{"formula": "rhombohedral ordered Sn₀.₄Ge₀.₃Si₀.₃", "sg": "R3m, no. 160", "xc": "PBEsol+SOC", "DOS near E_F (about ±0.4 eV) [states/eV per atom]": 0.158}
{"formula": "cubic AuSnSb", "sg": "P2₁3, no. 198", "xc": "GGA-PBEsol", "remark": "doubtful", "DOS near E_F (about ±0.4 eV) [states/eV per atom]": 0.413}
{"formula": "orthorhombic MnCoNi₄", "sg": "Pmm2, no. 25", "xc": "optB88-vdW", "DOS near E_F (about ±0.4 eV) [states/eV per atom]": 1.406, "spin polarisation near the Fermi level [%]": -29.36, "highest spin magnetic moment among all atomic sites [μB]": 2.952}
{"formula": "orthorhombic Sc₂PdAg", "sg": "Immm, no. 71", "xc": "r²SCAN", "DOS near E_F (about ±0.4 eV) [states/eV per atom]": 0.731}